formula & space group & theory & result \\
\hline
TaWO$_{5}$ & C2/c & r²SCAN+U & shortest W–O bond length 1.87 Å; shortest Ta–O bond length 1.94 Å \\
Y2Ni3Si5 & Ibam & r²SCAN & shortest Ni–Si bond length 2.27 Å; shortest Y–Si bond length 2.85 Å \\
Ba3Au2Ga4 & C2/m & r²SCAN & C44 19.2 GPa; C55 20.5 GPa; C66 17.3 GPa; C15 -5.1 GPa; C25 -2.3 GPa; C35 -6.2 GPa \\
Ca$_{3}$Zn$_{4}$ & Immm & r²SCAN & atomic volume 24 A^3/atom \\